Σ67 (972)[-111] symmetric tilt grain boundary in bcc Mo by RPBE (remark: the same calculation in r2SCAN missed its lab check) => grain boundary energy 1.817 J/m²
[1-10] asymmetric tilt boundary Σ9 (5 5 11)/(1 1 13) in fcc-Ir by DFT (PBEsol) (remark: the same calculation in r2SCAN missed its lab check) => grain boundary energy 1.536 J/m²
the Σ19 (532)[-111] symmetric tilt grain boundary in fcc Cu by RPBE (remark: the same calculation in r2SCAN missed its lab check) => grain boundary energy 0.766 J/m²